First-principles data

According to DFT-PBEsol, Sn4GeTe5 (space group I4) (remark: without LO-TO splitting) has a highest zone-center phonon of 121 cm⁻¹.

According to DFT-r2SCAN, cubic Au1 Co4 Sc1 (space group F-43m) (remark: without LO-TO splitting) has a highest zone-center phonon of 307 cm⁻¹.

At the DFT-r2SCAN level, AgSn5 (space group Cmmm) (remark: without LO-TO splitting) shows a highest zone-center phonon of 98 cm⁻¹.

At the DFT-r2SCAN level, orthorhombic Cu1 Ir2 Y2 (space group Immm) (-3% uniaxial strain along [010]) (remark: without LO-TO splitting) shows a highest zone-center phonon of 211 cm⁻¹.

According to SG4, Rb3CuI2 (space group Immm) (remark: without LO-TO splitting) has a highest zone-center phonon of 76 cm⁻¹.

At the DFT (LDA) level, BaCaF2 (space group R-3m) (remark: without LO-TO splitting) shows a highest zone-center phonon of 336 cm⁻¹.

At the DFT-PBEsol level, monoclinic ordered K0.4Li0.6I (space group C2/m) (+1.8% shear strain between [001] and [010]) (remark: without LO-TO splitting) shows a highest zone-center phonon of 317 cm⁻¹.

At the DFT-r2SCAN level, LiTiRhPb (space group F-43m) (remark: without LO-TO splitting) shows a highest zone-center phonon of 380 cm⁻¹.